r2SCAN with HSE06 band edges predicts that B on Si's site in SiO2 (I-42d) (in the growth that favours it most) (remark: further charges may be stable) has an energy of defect formation with the Fermi level at the gap centre of 1.07 eV.